Calculated properties

| compound | symmetry | theory | result |
|---|---|---|---|
| Ca6 O8 Si1 | Fm-3m | r2SCAN | average volume per atom 13.5 Å^3/atom |
| F6 Hg1 Mg2 | P42/mnm | r2SCAN, of the electrons alone, at long wavelengths | Δn 0.028; refractive index 1.528 |
| Ag2 S1 Te2 | C2/m | r2SCAN+rVV10 | formation enthalpy 0.01 eV atom⁻¹ |
| Nb1 Si3 Th1(11-20) slab | P63/mmc | r2SCAN | work function φ 4.30 eV |